First-principles data

With DFT-r2SCAN, we obtain for the (001) surface of HfGeTe in P4/nmm (ending in Te over Hf) a cleavage energy Ecl of 7.8 meV/Å² and a half the trace of the surface stress tensor (tensile positive) of 0.1 N/m.
Calculations on the (0001) surface of rhombohedral BS (top layer S, then B) with r²SCAN+rVV10 yield a cleavage energy Ecl of 19.4 meV/Å² and a half the trace of the surface stress tensor (tensile positive) of 0.0 N/m.
With r²SCAN+rVV10, we obtain for the (20-1) surface of monoclinic CrTi₂Se₆ in C2/m (top layer 3 Se, then CrTi₂) a cleavage energy Ecl of 20.5 meV/Å² and a half the trace of the surface stress tensor (tensile positive) of 0.3 N/m.
With r²SCAN+rVV10, we obtain for the (001) surface of triclinic AgTa₂F₁₂ in P-1 (top layer F, then F and TaF) a cleavage energy Ecl of 17.1 meV/Å² and a half the trace of the surface stress tensor (tensile positive) of 0.0 N/m.
Calculations on the (001) surface of monoclinic CrPSe₃S in C2/m (top layer 2 Se, then Se) with r²SCAN+rVV10 yield a cleavage energy Ecl of 18.1 meV/Å² and a half the trace of the surface stress tensor (tensile positive) of 0.1 N/m.
Calculations on the (101) surface of monoclinic Sb₂S₃ in P2₁/m (top layer S, then Sb) with r²SCAN+rVV10 yield a cleavage energy Ecl of 24.4 meV/Å² and a half the trace of the surface stress tensor (tensile positive) of 0.0 N/m.
With r²SCAN+rVV10, we obtain for the (100) surface of monoclinic MnGeS₄ in C2/m (top layer 2 S, then MnGe) a cleavage energy Ecl of 19.9 meV/Å² and a half the trace of the surface stress tensor (tensile positive) of 0.1 N/m.
Calculations on the (0001) surface of trigonal Sn₄Te₅ in P-3m1 (top layer Te, then Sn) with r²SCAN+rVV10 yield a cleavage energy Ecl of 21.3 meV/Å² and a half the trace of the surface stress tensor (tensile positive) of 0.3 N/m.
With r²SCAN+rVV10, we obtain for the (010) surface of orthorhombic P in Pmna (top layer P, then P) a cleavage energy Ecl of 20.8 meV/Å² and a half the trace of the surface stress tensor (tensile positive) of -0.3 N/m.
Calculations on the (20-1) surface of Ta2PtS6 in C2/m (ending in S over 2 S) with r²SCAN+rVV10 yield a cleavage energy Ecl of 24.4 meV/Å² and a half the trace of the surface stress tensor (tensile positive) of 0.1 N/m.
With r²SCAN+rVV10, we obtain for the (001) surface of monoclinic InSe in C2/m (top layer Se, then In) a cleavage energy Ecl of 29.5 meV/Å² and a half the trace of the surface stress tensor (tensile positive) of 0.7 N/m.
With r²SCAN+rVV10, we obtain for the (1-10) surface of triclinic Tm₂(C₂O₄)₃·6H₂O in P-1 (top layer 3 H, then OH₂ (out of O₃H₂), H, 2 O, 2 O (out of O₃H₂) and C) (remark: 4f levels left out) a cleavage energy Ecl of 42.5 meV/Å² and a half the trace of the surface stress tensor (tensile positive) of 0.1 N/m.